First-principles data

ZnO (P6$_3$mc), wurtzite phase, strained uniaxially along the (10$\bar{1}$0) normal, zero transverse strain | DFT-r2SCAN (remark: on a coarse k-mesh that may miss the band edges) | E$_g$ at σ$_{max}$(r2SCAN): 0.76 eV
InN (P6$_3$mc), brittle cleavage parallel to the (10$\bar{1}$0) crystallographic plane, wurtzite, cleaved across the 2.05 Å interlayer spacing, mixed In/N termination on both faces | DFT-r2SCAN (remark: on a k-mesh that may miss the band edges) | calculated band-gap energy at an unrelaxed cleavage opening of 1.4 Å: 0.00 eV | calculated band-gap energy at an unrelaxed cleavage opening of 1.9 Å: 0.00 eV | calculated band-gap energy at an unrelaxed cleavage opening of 2.6 Å: 0.00 eV | calculated band-gap energy at an unrelaxed cleavage opening of 3.6 Å: 0.00 eV